First-principles data

When the reaction Si2H6 → SiH3* + SiH3* on adsorbate-free Ge(100) with p(2×2) dimer buckling (in-plane cell area 1.28 nm²) is calculated with r²SCAN+rVV10 (remark: not checked against measurements), the reaction energy to the adsorbed products, relative to the separated reactants is -1.75 eV. When the reaction Co(CO)3(NO) → Co(CO)3* + NO* on clean TiN(100) (in-plane cell area 1.16 nm²) is calculated with optB88-vdW//r²SCAN+rVV10 (remark: r2SCAN+rVV10 missed its lab check on barriers; the saddle may be that of another motion), the saddle-point energy relative to the isolated reactants is -1.07 eV. We ran HSE06-D3(BJ)//r²SCAN+rVV10 on the reaction [C6H6N]* + Hf(OiPr)4 → OiPr* + [C6H6N]Hf(OiPr)3 (Hf(OiPr)4 = tetraisopropoxohafnium) at a full inhibitor layer of aniline (bound by aniline + OH* → C6H6N* + H2O; 4.2 per nm²), less one molecule per cell, on a-HfO2 (6.7 OH/nm²) (in-plane cell area 1.19 nm²) (remark: not checked against measurements; crowded by its periodic images; from a constrained structure, not a true saddle; one patch of a glass that a learned potential made) and found that its activation barrier from the adsorbed state is 0.76 eV. We ran transition-state theory on optB88-vdW//r²SCAN+rVV10 on the reaction O-H* + MoO2(acac)2 → O-MoO2(acac)* + Hacac (MoO2(acac)2 = bis(acetylacetonato)dioxomolybdenum) on hydroxylated monoclinic ZrO2(-111) with 4.5 bridging OH nm⁻² (in-plane cell area 1.33 nm², pressure of the gas 10 Pa) (remark: r2SCAN+rVV10 missed its lab check on sticking probabilities; includes a rearrangement of the surface; with estimated vibrations) and found that its common logarithm of the net per-site reaction rate in s⁻¹ at 150 °C, competition from other reactions ignored is 4.0, its common logarithm of the net per-site reaction rate in s⁻¹ at 250 °C, competition from other reactions ignored is 4.1, its common logarithm of the net per-site reaction rate in s⁻¹ at 350 °C, competition from other reactions ignored is 4.1 and its common logarithm of the net per-site reaction rate in s⁻¹ at 450 °C, competition from other reactions ignored is 4.0. We ran r²SCAN+rVV10 on the reaction O-H* + Hf(NMe2)4 → O-Hf(NMe2)3* + HNMe2 (Hf(NMe2)4 = tetrakis(dimethylamido)hafnium) at a full inhibitor layer of bis(dimethylamino)dimethylsilane (bound by SiMe2(NMe2)2 + H* → SiC4H12N* + C2H7N; 2.0 per nm²), less one molecule per cell, on amorphous MoO3 with 4.1 × 10¹⁴ OH/cm² (model of Mo native oxide) (in-plane cell area 1.46 nm²) (remark: not checked against measurements; one patch of a glass that a learned potential made) and found that its reaction energy to the adsorbed products, relative to the separated reactants is -3.26 eV. When the reaction O-H* + HfCl4 → O-HfCl3* + HCl at a full inhibitor layer of 3-hexyne (bound by hexyne + H* → C6H11*; 2.8 per nm²), less one molecule per cell, on wurtzite CoO(0001) with 5.7 bridging OH per nm² (a model of native cobalt oxide) (in-plane cell area 1.40 nm²) is calculated with r²SCAN+rVV10 (remark: not checked against measurements; from a constrained structure, not a true saddle; the products lie above the transition state), the saddle-point energy relative to the isolated reactants is -2.02 eV and the transition-state destabilization by the inhibitor (positive if raised), inhibited minus uninhibited surface at their respective best sites is 0.50 eV. When the reaction MoF6 → MoF5* + F* at a full inhibitor layer of butylphosphonic acid (bound by BuPO3H2 → PC4H10O3* + ½ H2; 5.4 per nm²) on bare tungsten(110) (in-plane cell area 1.48 nm², pressure of the gas 10 Pa) is calculated with transition-state theory on rev-vdW-DF2//r²SCAN+rVV10 (remark: not checked against measurements; each molecule is taken to wait as the bound ion; from a constrained structure, not a true saddle; the adsorbed precursor is ionized, so this holds only at about one per cell; the inhibitors move aside, over an unknown barrier; the product can fall back, so it assumes a further step that takes 1 s; the top may be a constrained point on the way into the layer; with estimated vibrations), the common logarithm of the net per-site reaction rate in s⁻¹ at 250 °C, competition from other reactions ignored is -17.7, the common logarithm of the net per-site reaction rate in s⁻¹ at 400 °C, competition from other reactions ignored is -14.1 and the common logarithm of the net per-site reaction rate in s⁻¹ at 550 °C, competition from other reactions ignored is -13.3. We ran transition-state theory on optB88-vdW//r²SCAN+rVV10 on the reaction O-H* + Ru(acac)2(CO)2 → O-Ru(acac)(CO)2* + Hacac (Ru(acac)2(CO)2 = bis(acetylacetonato)dicarbonylruthenium) at a full inhibitor layer of bis(dimethylamino)dimethylsilane (bound by SiMe2(NMe2)2 + H* → SiC4H12N* + C2H7N; 2.1 per nm²) on a-SiO2 (4.1 OH/nm²) (in-plane cell area 1.45 nm², pressure of the gas 10 Pa) (remark: not checked against measurements; from a constrained structure, not a true saddle; one patch of a glass that a learned potential made; the slab has a lower form; the top may be a constrained point on the way into the layer; with estimated vibrations) and found that its Arrhenius activation energy at 250 °C, relative to the adsorbed state is 1.92 eV, its log10 of the first-order rate constant for reaction of the adsorbed species, in s⁻¹, at 250 °C is -7.8, its log10(k_−1/s⁻¹) for the reverse step at 250 °C is 6.1 and its log10 of the reactive sticking coefficient at 250 °C is -17.0.